DFT results

compound  space group  functional  near-Fermi-level density of states (DOS, window half-width ≈ 0.2 eV) [states/eV per atom]  spin polarisation near the Fermi level [%]  maximum site-projected spin moment [μ_B]
cubic BaFeO3  Pm-3m  DFT (LDA)  0.233  -19.11  2.849